Computed values

SiH3F on Mo(321) by RPBE//rev-vdW-DF2 (remark: the same calculation in rev-vdW-DF2 missed its lab check; some starts fell apart, so it may be short-lived) → E_ad (negative = bound) -1.73 eV, ΔE_form with HF, SiH4 and H2 gases as the energy reference -2.71 eV
SF6 on clean Ru(0001), adsorbed without dissociation, 0.99/nm² by r2SCAN+rVV10 (remark: this method missed its lab check; at best metastable, as a reacted form is lower in r2SCAN+rVV10) → energy of adsorption, negative when adsorption is favorable -0.31 eV
B2H6 on hydroxylated rutile SnO2 (110) with 4.7 on-top OH and 4.7 bridging OH groups per nm², adsorbed without dissociation, 0.78/nm² by RPBE-D3//r2SCAN+rVV10 (remark: not checked against measurements; depends on the slab's thickness) → energy of adsorption, negative when adsorption is favorable -0.29 eV
SiH3(NiPr2) on clean NiAl(110), adsorbed without dissociation, 1.08/nm² by rev-vdW-DF2 (remark: the same calculation in r2SCAN+rVV10 missed its lab check; partly dissociated, with a bond stretched by over 18%) → energy of adsorption, negative when adsorption is favorable -1.36 eV
SiMe4 adsorbed on chlorinated monoclinic HfO2(-111), with 2.3 terminal Cl and 6.9 bridging Cl per nm², adsorbed without dissociation, 0.76/nm² by RPBE-D3//r2SCAN+rVV10 (remark: not checked against measurements) → energy of adsorption, negative when adsorption is favorable -0.38 eV
atomic Cl adsorbed on GaN(0001), with three F for every four top Ga atoms, coverage 0.95 per nm² by HSE06-D3//r2SCAN+rVV10 (remark: not checked against measurements; the program warned about an electronic state; a self-trapped state could be lower; the gap nearly closes, so it's sensitive to the cell and method; the slab has an unscreened polarization field; a bond of the surface opens) → energy of adsorption, negative when adsorption is favorable -0.96 eV, adsorption energy per half Cl2 molecule consumed, free Cl2 as reference 0.36 eV
SiH2(NEt2)2 adsorbed on bare Si(100), with buckled dimers (p(2×2)), adsorbed without dissociation, 0.42/nm² by r2SCAN+rVV10 (remark: this method missed its lab check; partly dissociated, with a bond stretched by over 18%; at best metastable, as a reacted form is lower in r2SCAN+rVV10) → energy of adsorption, negative when adsorption is favorable -2.66 eV
octamethylcyclotetrasiloxane adsorbed on hydroxylated α-Al2O3(0001), with 15.3 bridging OH per nm², adsorbed without dissociation, 0.73/nm² by HSE06-D3//r2SCAN+rVV10 (remark: not checked against measurements) → energy of adsorption, negative when adsorption is favorable -1.27 eV
CHF3 adsorbed on amorphous SiO2 with 4.1 OH per nm², coverage 0.69 per nm², intact by HSE06-D3//r2SCAN+rVV10 (remark: the same calculation in r2SCAN+rVV10 missed its lab check; one small patch, and a learned potential made the glass; the surface is metastable, as it has a lower form) → energy of adsorption, negative when adsorption is favorable -0.35 eV
SiH3Cl adsorbed on hydroxylated anatase TiO2(001), with 4.7 terminal OH per nm², coverage 0.78 per nm², intact by RPBE-D3//r2SCAN+rVV10 (remark: not checked against measurements; partly dissociated, with a bond stretched by over 18%; the real surface's reconstruction is left out) → energy of adsorption, negative when adsorption is favorable -0.24 eV
EtCpH on Rh(111), EtCpH: 1-ethylcyclopentadiene by rev-vdW-DF2 (remark: this method missed its lab check) → E_ad (negative = bound) -2.43 eV, formation energy relative to CH4(g) and H2(g) 4.68 eV
Ti(N(CH3)2)4 adsorbed on Si-terminated C54-TiSi2(111) precovered with 8.8 Si per nm², slab cell with a surface area of 1.82 nm² by RPBE//rev-vdW-DF2 (remark: the same calculation in rev-vdW-DF2 missed its lab check on clean surfaces; the search may have missed a lower arrangement of the layer) → E_ad (negative = bound) 0.17 eV
HNMe2 adsorbed on amorphous Si3N4 with 4.3 NH2 and 4.3 NH per nm², adsorbed without dissociation, 0.86/nm² by rev-vdW-DF2//r2SCAN+rVV10 (remark: not checked against measurements; one small patch, and a learned potential made the glass; the surface is metastable, as it has a lower form) → energy of adsorption, negative when adsorption is favorable -0.73 eV
cyclo[CH2CH2CH2CH2CH2CH2] adsorbed on Mo/N-terminated β-Mo2N(001) by rev-vdW-DF2 (remark: this method missed its lab check) → E_ad (negative = bound) -0.68 eV, formation energy relative to CH4(g) and H2(g) 3.13 eV
Co(tmeda)Cl2 adsorbed on Co(0001), tmeda: tetramethylethylenediamine by r2SCAN+rVV10//rev-vdW-DF2 (remark: the same calculation in rev-vdW-DF2 missed its lab check; a bond is so stretched that an adsorbate may be little more than its pieces; some starts fell apart, so it may be short-lived) → E_ad (negative = bound) -3.31 eV, E_form (ref. Co(s), CH4(g), NH3(g), HCl(g), H2(g)) 1.70 eV
Zr(NMe2)4 adsorbed on a free sheet of graphene, adsorbed without dissociation, 0.77/nm² by r2SCAN+rVV10 (remark: not checked against measurements) → energy of adsorption, negative when adsorption is favorable -0.69 eV
H2S molecule adsorbed on an amorphous Si2N2O surface bearing 1.7 NH2, 3.4 OH and 3.4 NH per square nanometer, adsorbed without dissociation, 0.85/nm² by rev-vdW-DF2//r2SCAN+rVV10 (remark: not checked against measurements; one small patch, and a learned potential made the glass; the surface is metastable, as it has a lower form) → energy of adsorption, negative when adsorption is favorable -0.38 eV
TiCl4 adsorbed on 4H-SiC(0001), with one OH on each top Si atom, coverage 1.02 per nm², intact by HSE06-D3//r2SCAN+rVV10 (remark: not checked against measurements; an idealized termination) → energy of adsorption, negative when adsorption is favorable -0.50 eV
Mo(NMe2)4 adsorbed on W(110), with half a layer of O in threefold hollows (2×1), adsorbed without dissociation, 0.88/nm² by rev-vdW-DF2 (remark: not checked against measurements) → energy of adsorption, negative when adsorption is favorable -2.02 eV
SiMe2(OMe)2 adsorbed on bare Cu(111), adsorbed without dissociation, 1.14/nm² by rev-vdW-DF2 (remark: the same calculation in r2SCAN+rVV10 missed its lab check) → energy of adsorption, negative when adsorption is favorable -0.57 eV
Cu(hfac)2 adsorbed on Al-terminated θ-CuAl2(001) precovered with 1.1 hfac per nm², 1.83 nm² cell, hfac: hexafluoroacetylacetonate by RPBE//rev-vdW-DF2 (remark: the same calculation in rev-vdW-DF2 missed its lab check on clean surfaces; the surface itself rearranges; the layer rearranges into a higher form than its reference, and a lower one may exist) → E_ad (negative = bound) -1.68 eV
Ni(iPr-amd)2 adsorbed on Ni/Si-terminated NiSi(111) precovered with 2.6 Si per nm², 1.54 nm² cell, iPr-amd: N,N'-diisopropylacetamidinate by r2SCAN+rVV10//rev-vdW-DF2 (remark: the same calculation in rev-vdW-DF2 missed its lab check on clean surfaces; the surface itself rearranges; the layer rearranges into a higher form than its reference, and a lower one may exist) → E_ad (negative = bound) -3.57 eV
TiN(111) with a full layer of O in place of the next N layer, with adsorbed W(CO)6, adsorbed without dissociation, 1.08/nm² by r2SCAN+rVV10 (remark: not checked against measurements; an idealized termination) → energy of adsorption, negative when adsorption is favorable -0.47 eV
SiMe3Cl adsorbed on bare hexagonal La2O3(0001), adsorbed without dissociation, 0.83/nm² by ωB97M-V//r2SCAN+rVV10 (remark: not checked against measurements; at best metastable, as a reacted form is lower in r2SCAN+rVV10) → energy of adsorption, negative when adsorption is favorable -0.63 eV